DFT results

At the HSE12s level, Nb8Mo (space group I4/mmm) shows a density of states N(E) averaged over approximately EF ± 0.2 eV of 1.070 states/eV per atom.

At the r2SCAN level, TaLaO4 (space group I4_1/amd) shows a theoretical energy gap of 5.0 eV.

According to PBEsol, PtAu2Ag4 (space group Cmmm) has a density of states N(E) averaged over approximately EF ± 0.2 eV of 0.304 states/eV per atom.

According to rVV10, MoReTaZrS8 (space group Pmm2) has a volume per atom of 20 Å³/atom.